Simulation summary

Ag$_{2}$HgSe$_{3}$SiTe [No. 8] by r²SCAN -> average distance between Ag and its 4 nearest neighbours 2.680 Å
Ag$_{2}$Al$_{2}$Se$_{3}$Te [No. 5] by r²SCAN -> average distance between Ag and its 4 nearest neighbours 2.704 Å
ytterbium silver ruthenium silicide (Yb$_{2}$Ag$_{3}$RuSi$_{4}$) [No. 21] by r²SCAN -> average distance between Ag and its 4 nearest neighbours 2.576 Å